formula  space group  functional  average nearest-neighbor distance at the 12-coordinate Hf site [Å]
HfSb4SrZn4  P2/m  PBEsol  3.398